Calculated properties

crystal & method & remark & Δ$_r$E for separately adsorbed species [eV] \\
\hline
*CH$_3$OH → *CH$_3$O + *H over Ru(10$\bar{1}$5) & optB88-vdW//rev-vdW-DF2 & not checked against measurements & -0.83 \\